Calculations on GaZrSe [P4/nmm, tetragonal] with Boltzmann equation in the hybrid HSE06 yield a coherence (tunnelling) conductivity normalised to total κL at room temperature (HSE06 + BTE) of 3.00 % and a HSE06 mean relative line width of the phonon modes at room temperature from the Peierls-Boltzmann equation of 1.10 %.

With HSE06, we obtain for Y₃ScO₆ [R3̄, rhombohedral] a highest principal lattice thermal conductivity at room temperature from the Peierls–Boltzmann equation with the HSE06 hybrid functional of 12.59 W m-1 K-1.

With r²SCAN+rVV10, we obtain for kesterite Ag₂ZnSnTe₄ a compression modulus of 47 GPa.

Calculations on a Ge₂AsTe₆(1 1 1) slab [C2/c, monoclinic] with r²SCAN+rVV10 (remark: perhaps lowered by a distortion) yield a surface formation energy of 0.3 J/m².

With r²SCAN+U, we obtain for MnNbCl₆ [R3̄, rhombohedral] a largest atom-resolved magnetic moment of 4.46 μB and a spontaneous magnetization of 0.00 T.

With r²SCAN, we obtain for NbSi [Pnma, orthorhombic] a shear modulus of 102 GPa and an E of 261 GPa.

Calculations on double perovskite Ca₂FeMoO₆ with r²SCAN yield a phonon mean free path at 50% cumulative lattice thermal conductivity at room temperature (BTE, r2SCAN) of 26.5 nm and a r2SCAN BTE 4ph share of heat-carrying phonon scattering at room temperature of 7.7 %.

Calculations on RhSbS [P2₁3, cubic] with HSE06 yield a minimum vertical separation between the two lowest conduction bands near the CBM (HSE06, up to 5 eV) of 0.00 eV and a limited density-of-states mass md for electrons with the HSE06 hybrid functional of 4.385 m_0.

Calculations on ScCoAl [Cmcm, orthorhombic] with r²SCAN yield a total magnetic moment per atom of 0.0 Bohr magnetons per atom.

With r²SCAN, we obtain for alpha-Dy (remark: 4f moments left out; the magnetic order is undecided) a largest atom-resolved magnetic moment of 0.35 μB, a spontaneous magnetization of 0.22 T, an abs((N_↑ − N_↓)/(N_↑ + N_↓)) at EF of 1 % and an energy advantage of parallel spin alignment over the best alternative arrangement of 1 meV per magnetic atom. Measurements on Dy (P63/mmc) find an ordered moment of 9.5 μB (hexagonal, for Dy, neutron diffraction) and a saturation magnetisation of 3.77 T (low temperature, T to 0 K).

Calculations on Zn3Mo2O9 [P21/m] with r²SCANh yield a static εr of 9.

Calculations on a Mg₃Te₂S(1 0 1) slab [Cc, monoclinic] with r²SCAN+rVV10 yield a surface formation energy of 0.5 J/m².

With r²SCAN, we obtain for PrPd₄Ag [P4/mmm, tetragonal] a compression modulus of 126 GPa.

Calculations on Sc₂TeO₆ [P321, trigonal] with r²SCAN yield a r2SCAN phonon thermal conductivity κph in the direction of best heat conduction at room temperature of 7.87 W m-1 K-1.

With BSE on r²SCAN, we obtain for N-Nb2O5 [C2/m] an O K-edge XLD of 3.91 Mb and a BSE core-exciton binding energy of the first O K-edge peak of 0.6 eV.

With r²SCAN+rVV10, we obtain for ZrAuGa [P-6m2] a cell volume per atom of 18 Å³/atom.

With r²SCAN+U with independent particles and HSE06's gap, where absorption reaches 1 per μm, we obtain for pseudobrookite-type CoTi₂O₅ (gap: HSE06, wavelength: 589, thickness: 500) (remark: 0.40 eV above the gap) a threshold energy hν for an absorption coefficient of 1 per micron of 3.58 eV.

With r²SCAN, we obtain for Fe3GaSi2 [P-3m1] a density of 7.68 g cm⁻³, an E_hull (compound itself excluded from the hull) of 111 meV/atom, a crystal binding energy relative to isolated atoms of 4.47 eV atom⁻¹ and a density of states at the Fermi level of 0.38 per eV per atom.

With r²SCAN, we obtain for Fe2P-type Mn₂P a compression modulus of 111 GPa.

Calculations on GeSiTe₃ [R3̄, rhombohedral] with HSE06 yield a formation energy of -0.1 eV atom⁻¹.

Calculations on Cd₄TeS₃ [P4̄3m, cubic] with r²SCAN+rVV10 yield a density of 5.13 g cm⁻³, an E_hull (compound itself excluded from the hull) of 33 meV/atom and a crystal binding energy relative to isolated atoms of 2.82 eV atom⁻¹.

With HSE06 with spin-orbit coupling where it matters, over all directions, we obtain for MgZn3O4 [Pmn21] (carriers: both) a CBM effective mass of 0.30 m_0.

Calculations on Mg3MnNi8 [R3m] with r²SCAN yield a shear modulus of 73 GPa and an E of 187 GPa.

With r²SCAN, we obtain for PbSi₃O₈ [P3₂21, trigonal] a density of 4.16 g cm⁻³, an E_hull (compound itself excluded from the hull) of 118 meV/atom and a crystal binding energy relative to isolated atoms of 5.69 eV atom⁻¹.